Within r²SCAN on HSE06 geometries, a Si atom occupying a Zr lattice site adjacent to a Si atom occupying a Zr lattice site (Si_{Zr}–Si_{Zr}) in monoclinic ZrO2 in #14 (charge -1, spin 1/2, about C1 symmetry, nucleus: Zr with 7 O at 2.08 to 2.46 Å, with the most spin) (remark: hardly checked against measurements for such a metal; this charge is never the stable one; much of the isotropic part may be the PAW potential's error; the isotropic part is numerically unsure by about 3 MHz; the orbital term is left out, and may be large; the isotropic part lacks core polarization; in a test radical the isotropic part was over 25% off the all-electron value) is found to have a ⁹¹Zr isotropic hyperfine coupling constant of 47.3 MHz.
An Al atom occupying a Hf lattice site adjacent to a N atom occupying an O lattice site (Al_{Hf}–N_{O}) in HfZrO4 in #7 (polar orthorhombic phase, Hf and Zr in alternate (001) planes, charge +1, spin 1/2, on the O site with 2 Hf and 1 Zr at a mean 2.11 Å, about C1 symmetry, nucleus: Zr with 7 O at 2.04 to 2.30 Å, 3.08 Å from the atom with the most spin) was studied in DD-PBE0 on HSE06 geometries (remark: the isotropic part is numerically unsure by about 3 MHz; the isotropic part lacks core polarization), where its ⁹¹Zr isotropic hyperfine coupling constant equals -19.0 MHz.